| formula | symmetry | method | remark | net magnetic moment μ [Bohr magnetons per atom] |
|---|---|---|---|---|
| tetragonal Ba2YCu3O6 | - | r2SCAN | - | 0.0 |
| ilmenite NaSbO3 | R-3 | r2SCAN | - | 0.0 |
| Zr2Ir6Pt7Al5 | #123 | r2SCAN | - | 0.0 |
| CuP3 | #122 | HSE06 | - | 0.0 |
| LiBaPt | #62 | r2SCAN | - | 0.0 |
| BaRh2B2 | #139 | PBE | - | 0.0 |
| BaPt | #187 | PBE | - | 0.0 |
| CoPt4CuAl2 | #38 | PBEsol | - | 0.2 |
| MoNiAs | #62 | r2SCAN | - | 0.3 |
| Zr3AlC2 MAX phase | #194 | r2SCAN | - | 0.0 |
| Fe3Pd2CuSb3 | #6 | r2SCAN | - | 0.4 |
| VCrSi4 | #181 | r2SCAN | - | 0.2 |
| K2PtBr4 | #123 | r2SCAN+rVV10 | - | 0.0 |
| Er3Ni2Bi3 | #44 | PBEsol | 4f moments left out | 0.0 |
| Ca3Sn4Se7 | #139 | r2SCAN+rVV10 | - | 0.0 |
| B2 ScRu | Pm-3m | r2SCAN | - | 0.0 |